formula  theory  calculated minimum vertical band gap [eV]  measured
wurtzite AlSb  HSE06@PBE  1.580  AlSb (phase not stated): smallest direct gap 2.3 eV (0 K, at zone centre)